Calculated properties

When K2LiSe4U (P2/m) is calculated with r²SCAN+rVV10, the mh at 3° to [100] is 2.4 m_e, the hole mass 3° off the ab-plane normal is 4.5 m_e and the hole effective mass along [010] is 5.1 m_e.